{"formula": "V4ZnSnC2", "sg": "P-6m2", "xc": "DFT-r2SCAN", "DOS within ~0.2 eV of EF [states/eV per atom]": 0.672}